hydrogen-terminated silicon (111) surface (one H per topmost atom) after uptake of 0.9 HCl per square nanometer, recoil ejection of SiCl from the surface, single trajectory, recoil energy 9.623 eV, whole SiCl group kicked along the outward surface normal, 3 Si–Si bonds to the surface, group's Si atom 2.24 Å below the topmost atom, 1.15 nm² cell, 0 K / r2SCAN molecular dynamics / maximum restoring force on SiCl 4.89 eV/Å / vertical displacement of SiCl at maximum force 1.10 angstrom / θ of ejected SiCl (from the normal, on clearing the surface) 1 degrees / in-plane COM kinetic energy of the outgoing SiCl as it escapes the surface 0.00 eV / KE_rot + KE_vib of SiCl as it clears the surface 0.21 eV / instantaneous kinetic energy of the substrate atoms as the SiCl breaks clear 1.41 eV